Calculated properties

BiTaO4 (bismuth tantalate) in Cmmm by DFT-PBE -> cell parameter a 7.253 Å, cell parameter along the b axis 7.393 Å, lattice constant c 3.250 Å, crystallographic density Dx 8.652 g/cm³, average nearest-neighbor distance 2.056 Å, shortest Bi nearest-neighbor distance 2.328 Å; vs measured: BiTaO4 (phase not stated): density = 9.149 g/cm³ (from XRD lattice parameters)
PbSiGe2 in P-4m2 by DFT-r2SCAN -> cell parameter a 4.154 Å, lattice constant c 6.019 Å, crystallographic density Dx 6.084 g/cm³, average nearest-neighbor distance 2.513 Å, shortest Ge–X distance (X in the first shell) 2.457 Å, maximum distance from Ge to its first-shell neighbors 2.682 Å
AlVC2 (aluminum vanadium carbide) in P3m1 by DFT-PBEsol -> cell parameter a 3.398 Å, lattice constant c 8.363 Å, crystallographic density Dx 4.049 g/cm³, average nearest-neighbor distance 1.974 Å
Ru2CoNiSi8 (ruthenium cobalt nickel silicide) in Cm, -1% uniaxial strain along [001] by DFT-r2SCAN -> cell parameter a 12.51 Å, cell parameter along the b axis 3.765 Å, lattice constant c 6.904 Å, crystallographic density Dx 5.580 g/cm³, average nearest-neighbor distance 2.300 Å, shortest Ni–X distance (X in the first shell) 2.275 Å